Computed values

Calculations on CdF6Sn (R-3) with DD-RSH-CAM with spin-orbit coupling yield a computed band-gap energy of 10.3 eV.
Calculations on C3Hf2Ti2 (R-3m) with DFT (r2SCAN) yield a highest magnetic moment on any atom of 0.21 μB, a volume magnetization μ0M of 0.00 T, an absolute spin polarisation at the Fermi level of 0.00 % and a ferromagnetic stabilization energy relative to the lowest competing magnetic order of -4 meV per magnetic atom.
Calculations on Tb2InGe2 (P4/mbm) with r²SCAN, for the best-conducting or the mean polarisation (remark: above a zero of ε1 at 0.98 eV that is too damped to count) yield a lowest plasmon energy for the most conductive or the average polarisation of 14.66 eV.
With r²SCAN+rVV10, we obtain for the (310) surface of Y5Bi4Se (I4/m) a surface formation energy of 0.7 J/m².
Calculations on K4O4Th (P-1) with r²SCAN, harmonic yield a lowest zone-centre optical mode frequency calculated with r2SCAN (negative if imaginary) of 43 cm⁻¹, a maximum Γ-point phonon frequency ω_max (r²SCAN, no non-analytic term correction) of 624 cm⁻¹, a r2SCAN frequency of the softest cell-doubling mode (imaginary shown as negative) of 13 cm⁻¹, a wavenumber of the largest imaginary mode at the r²SCAN level (written as negative, 0 if absent) of 0 cm⁻¹, a maximum phonon frequency (r2SCAN) of 627 cm⁻¹ and a first moment of the normalized r2SCAN phonon density of states of 198 cm⁻¹.
With DFT (r2SCAN), we obtain for AgFHgTe(111) surface (Pmma) a surface formation energy of 0.1 J/m².
With isotropic Eliashberg theory in PBEsol, we obtain for C2V5 (P-1) an isotropic Eliashberg Tc of 0.2 K.
Calculations on CuGeHo3S7(20-21) surface (P63) with DFT (r2SCAN) yield a surface formation energy of 0.8 J/m².
Calculations on tetragonal NdO4V with DFT (r2SCAN) yield a lattice thermal conductivity along the most conductive direction at 300 K (BTE, r2SCAN) of 11.03 W/(m·K) and a lattice thermal conductivity enhancement on isotopic purification at 300 K (r2SCAN) of 0.72 %.
Calculations on CoFe7 (Im-3m) with r²SCAN+DMFT at 600 K with a fixed double counting yield a paramagnetic-state power factor at 600 K from dynamical mean-field theory of 0.0 μW/(cm K²).
With DFT (r2SCAN), we obtain for BaTe2 (I4/mcm) a formation energy of -1.4 eV per atom.
With HSE06+D3, we obtain for SrSn2O3 (Pnma) a computed Eg^dir of 2.20 eV, a computed band gap with SOC of 2.12 eV, a crystallographic density Dx of 5.51 g cm⁻³ and an energy relative to the most stable decomposition products of 166 meV atom⁻¹.